Calculated properties

Crystal; Space group; Case; Method; Remark; Result
hexagonal CsHf₃Bi₄Sb; P6/mmm; -; GGA-PBEsol; -; "ρph(300 K) along the highest-conductivity axis, with SOC 30.43 uOhm cm; ρ_max/ρ_min over crystal directions (SOC included) 16.80; phonon contribution to the resistivity at 77 K (Ziman formula, spin-orbit effects included) 9.59 uOhm cm; temperature coefficient of resistivity (TCR) due to electron-phonon scattering at 300 K, including spin-orbit interaction 0.342 % per K; Drude relaxation time at 300 K with spin-orbit coupling 8.9 fs; PBEsol plasma energy including spin-orbit coupling 3.53 eV"
tetragonal Cu₂BeGeS₄; I4̄; temperature: 300; Boltzmann equation in r²SCAN; -; "average lattice thermal conductivity at 300 K (r2SCAN) 8.3 W/m-K; lattice contribution to the thermal conductivity along the least conducting axis at 300 K, calculated by solving the BTE with the r²SCAN functional 8.31 W/m-K; κL,max/κL,min at 300 K (r2SCAN, BTE) 1.00; average phonon broadening relative to mode frequency at 300 K from the BTE with the r2SCAN functional 1.74 %; Wigner coherence term as a fraction of the total lattice thermal conductivity at 300 K (r2SCAN, Boltzmann transport) 1.32 %"
HfO2; Pbcn; -; DD-r²SCANH with spin-orbit coupling; -; lowest direct band-to-band transition energy minus band gap in DD-r2SCANH 0.04 eV
Ni2RhIr2; C2/m; -; r²SCAN+rVV10; the magnetic order is undecided; "site magnetic moment (max.) 0.14 μB; magnetization 0.06 T; absolute spin polarisation at the Fermi level 4 %"
cubic VWTc₂; Fm3̄m; (331) surface; r2SCAN meta-GGA; -; workfunction 4.45 eV
rhombohedral ordered In₀.₅Al₀.₅As; R3m; (011̄8) surface; r²SCAN+rVV10; -; surface energy σ 0.80 J m⁻²
trigonal Ni₄B₉N₉Br₈; P3m1; -; HSE06 hybrid DFT; -; calculated electronic band gap 2.58 eV
tetragonal YHf₂N₃; I4/mmm; (110) surface; r2SCAN meta-GGA; -; workfunction 1.70 eV
Mg2PtHg; Fm-3m; -; phonons alone in r²SCAN, at 300 K; -; electronic mean free path ℓ at T = 300 K calculated with r²SCAN 11.3 nm
hexagonal LiPd₂Be₁₅; P6̄m2; spin-orbit: if heavy; r2SCAN meta-GGA; -; "ρph(300 K) along the best-conducting direction (r2SCAN, SOC-corrected where applicable) 16.43 uOhm cm; ρ_max/ρ_min over directions (r2SCAN, SOC-corrected where applicable) 2.03; ρph(77 K) from Ziman's formula (r2SCAN, with any SOC correction) 0.82 uOhm cm; temperature coefficient of resistivity (TCR) due to electron-phonon scattering at 300 K 0.518 % per K; r2SCAN Drude scattering time τ of electrons at 300 K, including any SOC correction 19.2 fs; unscreened plasma frequency (r2SCAN, spin-orbit corrected where applicable) 3.59 eV"
orthorhombic Y₃RuSe₂; Immm; (150) surface; r2SCAN meta-GGA; -; surface energy σ 0.69 J m⁻²
orthorhombic ordered MnTe₀.₅S₀.₅; Pmn2₁; (011) surface; r²SCAN+rVV10; -; surface energy σ 0.50 J m⁻²
orthorhombic Pb₂TiVO₆; Ima2; -; r²SCAN+U; -; "calculated density 7.50 g/cc; formation energy with respect to competing phases 84 meV per atom; electronic DOS g(EF) 0.01 per eV per atom"
ScInO3; R-3; -; DD-r²SCANH with spin-orbit coupling; -; calculated electronic band gap 5.85 eV
Ta5GaSn2; I4/mcm; -; r2SCAN meta-GGA; -; total magnetic moment per atom 0.00 μB/atom
rhombohedral Bi₃SbS₆; R3; -; r²SCAN+rVV10; -; volume 27.2 A^3/atom